Q: What does PET-MAD-S 1.6+D3(BJ) (machine-learned potential) give for Na4P2Zn (R-3m, rhombohedral)?
A: The formation energy is -0.5 eV/atom.

Q: What does GGA-PBEsol give for Cu3GaS6 (Cmmm, orthorhombic)?
A: The formation energy is -0.1 eV/atom.

Q: What does r2SCAN+rVV10 give for HfS3SeTi (Cm, monoclinic) (remark: doubtful: it includes the strain energy of another functional's geometry)?
A: The formation energy is -1.6 eV/atom.

Q: What does MACE-MPA-0+D3(BJ) (machine-learned potential) give for In2MgSSeTe2 (P1, triclinic) (50% unlike-species pairs, P1 ordering)?
A: The formation energy is -0.6 eV/atom.

Q: What does HSE06+D3(BJ) give for In3SSe2 (P3m1, trigonal)?
A: The formation energy is -0.6 eV/atom.

Task: estimate the GGA-PBEsol result for CaCu4P2 (R-3m, rhombohedral).
Answer: formation energy -0.5 eV/atom

Q: What does LDA give for Au6InSn (Cmmm, orthorhombic)?
A: The formation energy is -0.1 eV/atom.

Task: estimate the r²SCAN result for Mg2FeIr4Ge3 (P-4m2).
Answer: formation energy -0.4 eV/atom

Task: estimate the OFR2 result for HfSnTaTe6 (P3m1, trigonal) (remark: doubtful: it includes the strain energy of another functional's geometry).
Answer: formation energy -0.4 eV/atom

Task: estimate the optB88-vdW result for BiSc5Se6Te3 (P3m1, trigonal) (remark: doubtful: it includes the strain energy of another functional's geometry).
Answer: formation energy -1.4 eV/atom

Task: estimate the GGA-PBEsol result for AsBi2PSc4 (Imma, orthorhombic) (46% unlike-species pairs, C2/m ordering).
Answer: formation energy -1.1 eV/atom

Q: What does GGA-PBEsol give for ordered Ge0.5Si0.5O2 (Cmmm, orthorhombic)?
A: The formation energy is -2.2 eV/atom.

Task: estimate the r²SCAN result for InPd12Sn2 (I4/m, tetragonal).
Answer: formation energy -0.4 eV/atom

Task: estimate the HSE result for LiO4ScZn2 (Ama2, orthorhombic).
Answer: formation energy -2.3 eV/atom

Task: estimate the r²SCAN result for Al2Ru (P4/mmm, tetragonal).
Answer: formation energy -0.6 eV/atom

Task: estimate the r2SCAN+rVV10 result for Ge4HfPt4Zr2 (Immm, orthorhombic).
Answer: formation energy -0.8 eV/atom

Q: What does MACE-MPA-0 (machine-learned potential) give for NaO5PZr (C2/c, monoclinic)?
A: The formation energy is -2.9 eV/atom.

Q: What does MS1 give for Co5MgTi4 (P4/mmm, tetragonal) (remark: doubtful)?
A: The formation energy is -0.5 eV/atom.

Q: What does HSE give for C4MoTa3 (Pm-3m, cubic)?
A: The formation energy is -0.5 eV/atom.

Task: estimate the r²SCAN result for CSV2 (P63/mmc, hexagonal).
Answer: formation energy -0.9 eV/atom

Task: estimate the GGA-PBEsol result for AuInSb (I4mm, tetragonal).
Answer: formation energy 0.0 eV/atom

Task: estimate the r2SCAN+rVV10 result for Nb2S8TaW (P-6m2, hexagonal).
Answer: formation energy -1.2 eV/atom

Task: estimate the HSE result for AsBaO6Sb (P-31m, trigonal) (remark: doubtful: it includes the strain energy of another functional's geometry).
Answer: formation energy -1.9 eV/atom

Q: What does HSE give for AsHgSb (P3m1, trigonal) (remark: doubtful: it relaxed to a cell whose proportions differ from the given one's by over 8%)?
A: The formation energy is 0.0 eV/atom.